Calculated properties

HfSiO4 on Si(001), Si dangling bond (backed by two Si and one O) (charge +1; 1.0 Å into the Si from the interface; nearest its centre are Si at 0.0 Å, O at 1.6 Å and Si at 2.3 Å) in a stack by PBEsol on HSE06 geometries (remark: atoms' shifts narrowly missed their lab check; one small model of the interface) -> initial-state Si 2p binding-energy shift caused by the defect (one atom 0.0 Å from the defect's centre) 1.44 eV, initial-state O 1s binding-energy shift caused by the defect (one atom 1.6 Å from the defect's centre) 0.86 eV, initial-state Si 2p binding-energy shift caused by the defect (mean over 2 atoms 2.3 Å from the defect's centre) 0.71 eV, initial-state Si 2p binding-energy shift caused by the defect (one atom 3.0 Å from the defect's centre) 0.44 eV, initial-state Si 2p binding-energy shift caused by the defect (one atom 3.2 Å from the defect's centre) 0.55 eV, initial-state Si 2p binding-energy shift caused by the defect (one atom 3.3 Å from the defect's centre) 0.51 eV
SiO$_{2}$-on-Si$_{3}$N$_{4}$ structure, O vacancy (charge 0; 0.3 Å into the amorphous Si3N4 from the interface; nearest its centre are Si at 1.2 Å, Si at 1.5 Å and O at 2.0 Å) in a stack by PBEsol on HSE06 geometries (remark: atoms' shifts narrowly missed their lab check; one small model of the interface) -> initial-state Si 2p binding-energy shift caused by the defect (one atom 1.2 Å from the defect's centre) -0.20 eV, initial-state Si 2p binding-energy shift caused by the defect (one atom 1.5 Å from the defect's centre) -0.13 eV, initial-state O 1s binding-energy shift caused by the defect (one atom 2.0 Å from the defect's centre) 0.11 eV, initial-state O 1s binding-energy shift caused by the defect (one atom 2.5 Å from the defect's centre) 0.02 eV, initial-state N 1s binding-energy shift caused by the defect (one atom 2.5 Å from the defect's centre) 0.04 eV, initial-state N 1s binding-energy shift caused by the defect (one atom 2.6 Å from the defect's centre) -0.18 eV
nitrided SiO$_{2}$ film on a 4H-SiC(11-20) substrate, interstitial H (charge -1; 3.7 Å into the 4H-SiC from the interface; nearest its centre are H at 0.0 Å, Si at 1.7 Å and Si at 1.8 Å) in a stack by PBEsol on HSE06 geometries (remark: atoms' shifts narrowly missed their lab check; one small model of the interface) -> initial-state Si 2p binding-energy shift caused by the defect (one atom 1.7 Å from the defect's centre) -0.53 eV, initial-state Si 2p binding-energy shift caused by the defect (one atom 1.8 Å from the defect's centre, the lower in value of 2 sorts there) -0.55 eV, initial-state Si 2p binding-energy shift caused by the defect (mean over 2 atoms 1.8 Å from the defect's centre, the higher in value of 2 sorts there) -0.48 eV, initial-state C 1s binding-energy shift caused by the defect (mean over 4 atoms 2.2 Å from the defect's centre, the lower in value of 2 sorts there) -0.62 eV, initial-state C 1s binding-energy shift caused by the defect (one atom 2.2 Å from the defect's centre, the higher in value of 2 sorts there) -0.58 eV, initial-state C 1s binding-energy shift caused by the defect (one atom 2.3 Å from the defect's centre) -0.55 eV
SiO$_{2}$ on InGaZnO$_{4}$ (both amorphous, model 2), O vacancy with added 2 F (charge 0; 1.8 Å into the amorphous SiO2 from the interface; nearest its centre are F at 1.0 Å, Si at 1.6 Å and F at 1.8 Å) in a stack by PBEsol on HSE06 geometries (remark: atoms' shifts narrowly missed their lab check; one small model of the interface) -> initial-state Si 2p binding-energy shift caused by the defect (one atom 1.6 Å from the defect's centre) 0.83 eV, initial-state In 3d binding-energy shift caused by the defect (one atom 2.1 Å from the defect's centre) 0.25 eV, initial-state O 1s binding-energy shift caused by the defect (one atom 2.2 Å from the defect's centre) -0.01 eV, initial-state O 1s binding-energy shift caused by the defect (one atom 2.3 Å from the defect's centre) 0.27 eV, initial-state O 1s binding-energy shift caused by the defect (one atom 2.5 Å from the defect's centre) -0.17 eV, initial-state Si 2p binding-energy shift caused by the defect (one atom 2.6 Å from the defect's centre) 0.13 eV
SiO$_{2}$ film on the Si(001) substrate in model 2, regular Si-Si bond with added Cl (charge 0; spin moment 1 μB; 1.0 Å into the Si from the interface; nearest its centre are Si at 0.9 Å, Cl at 1.7 Å and Si at 1.9 Å) in a stack by PBEsol on HSE06 geometries (remark: atoms' shifts narrowly missed their lab check; one small model of the interface; the named bond stays whole, and another breaks) -> initial-state Si 2p binding-energy shift caused by the defect (one atom 3.1 Å from the defect's centre) 0.03 eV, initial-state Si 2p binding-energy shift caused by the defect (one atom 3.2 Å from the defect's centre) 0.03 eV, initial-state Si 2p binding-energy shift caused by the defect (mean over 2 atoms 3.4 Å from the defect's centre) 0.12 eV, initial-state Si 2p binding-energy shift caused by the defect (one atom 4.0 Å from the defect's centre, the lower in value of 2 sorts there) 0.01 eV, initial-state Si 2p binding-energy shift caused by the defect (one atom 4.0 Å from the defect's centre, the higher in value of 2 sorts there) 0.08 eV, initial-state O 1s binding-energy shift caused by the defect (one atom 4.0 Å from the defect's centre) -0.06 eV
(001)Si/Si$_{4}$O$_{5}$N$_{2}$ structure, interstitial H (charge -1; 1.0 Å into the Si from the interface; nearest its centre are H at 0.0 Å, Si at 1.5 Å and O at 2.4 Å) in a stack by PBEsol on HSE06 geometries (remark: atoms' shifts narrowly missed their lab check; one small model of the interface; a bond of the stack has broken) -> initial-state Si 2p binding-energy shift caused by the defect (one atom 1.5 Å from the defect's centre) -0.47 eV, initial-state O 1s binding-energy shift caused by the defect (one atom 2.4 Å from the defect's centre) -0.35 eV, initial-state Si 2p binding-energy shift caused by the defect (one atom 2.7 Å from the defect's centre) -0.31 eV, initial-state Si 2p binding-energy shift caused by the defect (one atom 2.9 Å from the defect's centre) -0.39 eV, initial-state Si 2p binding-energy shift caused by the defect (one atom 3.0 Å from the defect's centre, the lower in value of 2 sorts there) -0.80 eV, initial-state Si 2p binding-energy shift caused by the defect (mean over 3 atoms 3.0 Å from the defect's centre, the higher in value of 2 sorts there) -0.28 eV
HfO$_{2}$/SiO$_{2}$/strained-Si$_{0.5}$Ge$_{0.5}$(001) stack (Si in-plane lattice parameter), Si dangling bond (backed by one Ge, one O and one Si) (charge -1; at the Si0.5Ge0.5/SiO2 interface at the channel's lower face; nearest its centre are Si at 0.0 Å, O at 1.7 Å and Si at 2.4 Å) in a stack by PBEsol on HSE06 geometries (remark: atoms' shifts narrowly missed their lab check; one small model of the interface; the alloy is an ordered stand-in) -> initial-state Si 2p binding-energy shift caused by the defect (mean over 2 atoms 4.0 Å from the defect's centre) -0.29 eV, initial-state Ge 2p binding-energy shift caused by the defect (one atom 4.0 Å from the defect's centre) -0.30 eV, initial-state O 1s binding-energy shift caused by the defect (one atom 4.0 Å from the defect's centre) -0.16 eV, initial-state O 1s binding-energy shift caused by the defect (one atom 4.1 Å from the defect's centre) -0.15 eV, initial-state Si 2p binding-energy shift caused by the defect (one atom 4.1 Å from the defect's centre) -0.27 eV, initial-state Ge 2p binding-energy shift caused by the defect (one atom 4.2 Å from the defect's centre) -0.30 eV
HfO2 on Si(001), Si dangling bond (backed by two Si and one O) with added NH2 (charge 0; 0.4 Å into the amorphous HfO2 from the interface; nearest its centre are N at 0.3 Å, H at 1.0 Å and H at 1.1 Å) in a stack by PBEsol on HSE06 geometries (remark: atoms' shifts narrowly missed their lab check; one small model of the interface) -> initial-state Si 2p binding-energy shift caused by the defect (one atom 4.0 Å from the defect's centre) 0.04 eV, initial-state Hf 4f binding-energy shift caused by the defect (one atom 4.0 Å from the defect's centre) -0.04 eV, initial-state Hf 4f binding-energy shift caused by the defect (one atom 4.2 Å from the defect's centre) 0.02 eV, initial-state Hf 4f binding-energy shift caused by the defect (one atom 4.3 Å from the defect's centre) 0.01 eV, initial-state Si 2p binding-energy shift caused by the defect (one atom 4.3 Å from the defect's centre) 0.03 eV, initial-state Si 2p binding-energy shift caused by the defect (one atom 4.4 Å from the defect's centre) 0.02 eV
ZrO$_{2}$/SiO$_{2}$/(001) Si heterostructure, Si dangling bond (backed by three Si) (charge -1; 0.4 Å into the Si from the Si/SiO2 interface at the channel's lower face; nearest its centre are Si at 0.0 Å, Si at 2.3 Å and Si at 2.4 Å) in a stack by PBEsol on HSE06 geometries (remark: atoms' shifts narrowly missed their lab check; one small model of the interface) -> initial-state Si 2p binding-energy shift caused by the defect (one atom 0.0 Å from the defect's centre) -0.90 eV, initial-state Si 2p binding-energy shift caused by the defect (one atom 2.3 Å from the defect's centre) -0.35 eV, initial-state Si 2p binding-energy shift caused by the defect (one atom 2.4 Å from the defect's centre, the lower in value of 2 sorts there) -0.50 eV, initial-state Si 2p binding-energy shift caused by the defect (one atom 2.4 Å from the defect's centre, the higher in value of 2 sorts there) -0.33 eV, initial-state O 1s binding-energy shift caused by the defect (one atom 3.4 Å from the defect's centre) -0.23 eV, initial-state O 1s binding-energy shift caused by the defect (one atom 3.5 Å from the defect's centre, the lower in value of 2 sorts there) -0.37 eV
SiO$_{2}$/Si$_{0.75}$Ge$_{0.25}$(001) strained to Si, Ge vacancy (charge -1; spin moment 1 μB; 7.7 Å into the Si0.75Ge0.25 from the interface; nearest its centre are Si at 1.6 Å, Ge at 2.0 Å and Si at 2.0 Å) in a stack by PBEsol on HSE06 geometries (remark: atoms' shifts narrowly missed their lab check; one small model of the interface; the alloy is an ordered stand-in) -> initial-state Si 2p binding-energy shift caused by the defect (one atom 1.6 Å from the defect's centre) 0.57 eV, initial-state Ge 2p binding-energy shift caused by the defect (one atom 2.0 Å from the defect's centre) -0.54 eV, initial-state Si 2p binding-energy shift caused by the defect (one atom 2.0 Å from the defect's centre) -0.27 eV, initial-state Si 2p binding-energy shift caused by the defect (one atom 2.4 Å from the defect's centre) -0.28 eV, initial-state Si 2p binding-energy shift caused by the defect (one atom 3.5 Å from the defect's centre) -0.05 eV, initial-state Si 2p binding-energy shift caused by the defect (mean over 3 atoms 3.6 Å from the defect's centre) -0.18 eV